| formula | space group | case | theory | result |
|---|---|---|---|---|
| Hf2CN | R-3m | - | r²SCAN | width of the hyperbolic energy window 0.00 eV; C* 33; lightness in CIE L*a*b* colour space 63.7; a* (CIE 1976 L*a*b*) 19; CIE b* 26; smallest principal plasma frequency ħω_p 6.64 eV |
| Cu2Cd3(AsO4)4 | P1 | - | r2SCAN+U | lattice thermal conductivity along the a axis at 300 K from the Boltzmann transport equation with r2SCAN+U 1.47 W m⁻¹ K⁻¹; lattice contribution to the thermal conductivity along b at 300 K (Peierls–Boltzmann equation, r2SCAN with a Hubbard U correction) 1.31 W m⁻¹ K⁻¹; κL along c at 300 K (r2SCAN+U, phonon BTE) 1.63 W m⁻¹ K⁻¹; largest principal value of the r2SCAN+U BTE lattice thermal conductivity tensor at 300 K 1.90 W m⁻¹ K⁻¹; r2SCAN+U BTE phonon MFP at 50% thermal conductivity accumulation at 300 K 22.1 nm; average lattice thermal conductivity of the isotopically pure crystal at 300 K (BTE, r2SCAN+U) 1.49 W m⁻¹ K⁻¹ |
| SrYScTe4 | Pnma | - | an optimally tuned hybrid (PBE-based) | tuned short-range exact-exchange admixture 36.4 %; quadratic spread of the Wannier function used to tune the functional 3.45 Å² |
| Mn2Ga5 | P4/mbm | - | r²SCAN | red-green coordinate a* minus yellow-blue coordinate b* -6.6 |
| Cd5Te4S | R3m | - | r2SCAN+rVV10 | LTC in the direction of easiest heat flow at 300 K from the phonon Boltzmann equation at the r2SCAN level 3.23 W m⁻¹ K⁻¹ |
| Sc(OH)3 (scandium hydroxide) | R-3 | (02-21) slab | r²SCAN | surface energy 0.8 J m⁻² |
| CdZnTeS | R3m | - | r²SCAN | formation energy from the elements -0.6 eV atom⁻¹ |
| WFeB | Pnma | (1 0 2) slab | r²SCAN | workfunction 4.9 eV |
| perovskite strontium molybdate(IV) | Pm-3m | - | r²SCAN | highest magnetic moment on any atom 0.78 Bohr magnetons; saturation magnetization 0.00 T; Fermi-level spin polarization magnitude 0.00 %; energy of the lowest non-ferromagnetic order relative to the ferromagnetic state -96 meV per magnetic atom |
| La3RhSe2 | C2/m | spin-orbit: if heavy | r2SCAN with the coupling to phonons | r2SCAN electronic specific heat coefficient γ, including any spin-orbit correction 13.01 mJ/(mol K²) |
| LaTiN2 | R-3m | - | r²SCAN | mass density 6.88 g cm⁻³; energy above the convex hull of competing phases 194 meV/atom; cohesive energy (E_coh) 6.09 eV atom⁻¹; density of states at the Fermi level 0.30 per eV per atom |
| RbTlHfSe3 | P21/m | (0 0 1) slab | r2SCAN+rVV10 | surface energy 0.2 J m⁻² |